Calculated properties

Q: What does DFT-r2SCAN give for IrMn in P4/mmm (+1.5% biaxial (001) strain at constant perpendicular cell length)?
A: The DOS within ~0.4 eV of E_F is 1.123 states/eV per atom, the largest atomic spin magnetic moment is 3.615 μB, the orbital moment of the most magnetic element is 0.071 μB, the strain energy E_s is 7.483 meV per atom and the average in-plane stress (tensile positive) is 5.415 GPa.

Q: What does r²SCAN+rVV10 give for Sc5Pt4Ga in P4/mmm (remark: doubtful)?
A: The DOS within ~0.2 eV of E_F is 0.503 states/eV per atom.